Computed values

r2SCAN shifted to the HSE06 gap gives Sr<sub>3</sub>ZnRu<sub>2</sub>O<sub>9</sub> in P-3m1 a calculated onset–gap separation (E<sub>onset</sub> − E<sub>gap</sub>) of 0.23 eV, a direct absorption edge (α = 10 μm⁻¹) of 3.00 eV, a direct absorption coefficient at 589 nm of 0.00 per μm and a η<sub>max</sub> of an ideal 0.5 μm thick solar cell (direct transitions only) of 6.6 %.
r2SCAN shifted to the HSE06 gap predicts that CaP<sub>2</sub> in P2<sub>1</sub>/c has a calculated onset–gap separation (E<sub>onset</sub> − E<sub>gap</sub>) of 0.48 eV, a direct absorption edge (α = 10 μm⁻¹) of 2.32 eV, a direct absorption coefficient at 589 nm of 2.2 per μm and a η<sub>max</sub> of an ideal 0.5 μm thick solar cell (direct transitions only) of 16.9 %.
r2SCAN+rVV10 shifted to the HSE06 gap gives Cs3Ca2PaTe6 in C2/m a calculated onset–gap separation (E<sub>onset</sub> − E<sub>gap</sub>) of 0.10 eV, a direct absorption edge (α = 10 μm⁻¹) of 2.70 eV, a direct absorption coefficient at 589 nm of 0.00 per μm and a η<sub>max</sub> of an ideal 0.5 μm thick solar cell (direct transitions only) of 11.7 %.
r2SCAN+rVV10 shifted to the HSE06 gap predicts that Ruddlesden–Popper Cs<sub>2</sub>SnI<sub>4</sub> has a calculated onset–gap separation (E<sub>onset</sub> − E<sub>gap</sub>) of 0.00 eV, a direct absorption edge (α = 10 μm⁻¹) of 1.82 eV, a direct absorption coefficient at 589 nm of 13 per μm and a η<sub>max</sub> of an ideal 0.5 μm thick solar cell (direct transitions only) of 33.4 %.
r2SCAN shifted to the HSE06 gap predicts that SrCd<sub>2</sub>P<sub>2</sub> in P-3m1 has a calculated onset–gap separation (E<sub>onset</sub> − E<sub>gap</sub>) of 0.07 eV, a direct absorption edge (α = 10 μm⁻¹) of 2.44 eV, a direct absorption coefficient at 589 nm of 6.3 per μm and a η<sub>max</sub> of an ideal 0.5 μm thick solar cell (direct transitions only) of 29.5 %.
r2SCAN+U shifted to the HSE06 gap gives Li<sub>4</sub>Cu<sub>3</sub>FeO<sub>8</sub> in R-3m a calculated onset–gap separation (E<sub>onset</sub> − E<sub>gap</sub>) of 0.34 eV, a direct absorption edge (α = 10 μm⁻¹) of 2.81 eV, a direct absorption coefficient at 589 nm of 0.00 per μm and a η<sub>max</sub> of an ideal 0.5 μm thick solar cell (direct transitions only) of 12.2 %.
r2SCAN shifted to the HSE06 gap gives BaRu(BO<sub>3</sub>)<sub>2</sub> in R-3c a calculated onset–gap separation (E<sub>onset</sub> − E<sub>gap</sub>) of 0.18 eV, a direct absorption edge (α = 10 μm⁻¹) of 2.10 eV and a η<sub>max</sub> of an ideal 0.5 μm thick solar cell (direct transitions only) of 14.5 %.
r2SCAN+U+rVV10 shifted to the HSE06 gap predicts that FeP<sub>5</sub>O<sub>15</sub> in P2<sub>1</sub>/m has a calculated onset–gap separation (E<sub>onset</sub> − E<sub>gap</sub>) of 0.20 eV, a direct absorption edge (α = 10 μm⁻¹) of 3.50 eV, a direct absorption coefficient at 589 nm of 0.00 per μm and a η<sub>max</sub> of an ideal 0.5 μm thick solar cell (direct transitions only) of 6.3 %.
r2SCAN shifted to the HSE06 gap gives SrCuSbOSe<sub>2</sub> in P2<sub>1</sub>/m a calculated onset–gap separation (E<sub>onset</sub> − E<sub>gap</sub>) of 0.15 eV, a direct absorption edge (α = 10 μm⁻¹) of 2.25 eV and a η<sub>max</sub> of an ideal 0.5 μm thick solar cell (direct transitions only) of 20.4 %.
r2SCAN+U shifted to the HSE06 gap predicts that MnNbO<sub>3</sub> in P-1 has a calculated onset–gap separation (E<sub>onset</sub> − E<sub>gap</sub>) of 0.16 eV, a direct absorption edge (α = 10 μm⁻¹) of 2.10 eV, a direct absorption coefficient at 589 nm of 10 per μm and a η<sub>max</sub> of an ideal 0.5 μm thick solar cell (direct transitions only) of 23.1 %.
r2SCAN+rVV10 shifted to the HSE06 gap gives C<sub>7</sub>H<sub>8</sub>N<sub>2</sub>OS<sub>2</sub> in P-1 a calculated onset–gap separation (E<sub>onset</sub> − E<sub>gap</sub>) of 0.32 eV, a direct absorption edge (α = 10 μm⁻¹) of 2.94 eV, a direct absorption coefficient at 589 nm of 0.00 per μm and a η<sub>max</sub> of an ideal 0.5 μm thick solar cell (direct transitions only) of 5.0 %.
r2SCAN+rVV10 shifted to the HSE06 gap predicts that Mg<sub>3</sub>In<sub>2</sub>Se<sub>6</sub> in R3 has a calculated onset–gap separation (E<sub>onset</sub> − E<sub>gap</sub>) of 0.35 eV, a direct absorption edge (α = 10 μm⁻¹) of 3.40 eV, a direct absorption coefficient at 589 nm of 0.52 per μm and a η<sub>max</sub> of an ideal 0.5 μm thick solar cell (direct transitions only) of 16.4 %.
r2SCAN shifted to the HSE06 gap predicts that Ag2MnGeS4 in I-42m has a calculated onset–gap separation (E<sub>onset</sub> − E<sub>gap</sub>) of 0.03 eV, a direct absorption edge (α = 10 μm⁻¹) of 2.94 eV, a direct absorption coefficient at 589 nm of 3.1 per μm and a η<sub>max</sub> of an ideal 0.5 μm thick solar cell (direct transitions only) of 22.8 %.
r2SCAN+rVV10 shifted to the HSE06 gap predicts that Tl2Np3SnS8 in R3m has a calculated onset–gap separation (E<sub>onset</sub> − E<sub>gap</sub>) of 0.15 eV, a direct absorption edge (α = 10 μm⁻¹) of 2.41 eV, a direct absorption coefficient at 589 nm of 5.1 per μm and a η<sub>max</sub> of an ideal 0.5 μm thick solar cell (direct transitions only) of 24.4 %.
r2SCAN+rVV10 shifted to the HSE06 gap gives Na<sub>2</sub>CdTe<sub>2</sub> in Ibam a calculated onset–gap separation (E<sub>onset</sub> − E<sub>gap</sub>) of 0.10 eV, a direct absorption edge (α = 10 μm⁻¹) of 3.01 eV, a direct absorption coefficient at 589 nm of 0.00 per μm and a η<sub>max</sub> of an ideal 0.5 μm thick solar cell (direct transitions only) of 15.2 %.
r2SCAN+rVV10 shifted to the HSE06 gap gives NaLiOsBr<sub>6</sub> in P-31c a calculated onset–gap separation (E<sub>onset</sub> − E<sub>gap</sub>) of 0.08 eV, a direct absorption edge (α = 10 μm⁻¹) of 1.48 eV, a direct absorption coefficient at 589 nm of 2.0 per μm and a η<sub>max</sub> of an ideal 0.5 μm thick solar cell (direct transitions only) of 27.5 %.